r2SCAN ΔSCF on r2SCAN+rVV10 geometries gives a surface Ti atom (bonded to 5 N and H; 0.1 Å below the adsorbate-free surface's top heavy atom) beside intact adsorbed Ta(NMe2)5 on bare (100) face of TiN (coverage 0.86 per nm²) (remark: its lab check passed, but had no case like this) a core-level Ti 2p3/2 binding-energy shift (relative to the substrate's own line) of 0.01 eV, an initial-state part of the Ti 2p3/2 shift (relative to the substrate's own line) of 0.05 eV and a final-state (screening) part of the Ti 2p3/2 shift (relative to the substrate's own line) of -0.04 eV.

r2SCAN ΔSCF on r2SCAN+rVV10 geometries predicts that a surface Ti atom (bonded to 7 Si, and to N of the adsorbate; 0.1 Å below the adsorbate-free surface's top heavy atom) beside intact adsorbed N2 on bare C54-TiSi2(001) (coverage 0.64 per nm²) (remark: its lab check passed, but had no case like this; the thin slab distorts; the surface is metastable, as it has a lower form; a bond of the surface opens) has a core-level Ti 2p3/2 binding-energy shift (relative to the substrate's own line) of 0.36 eV, an initial-state part of the Ti 2p3/2 shift (relative to the substrate's own line) of 0.60 eV and a final-state (screening) part of the Ti 2p3/2 shift (relative to the substrate's own line) of -0.24 eV.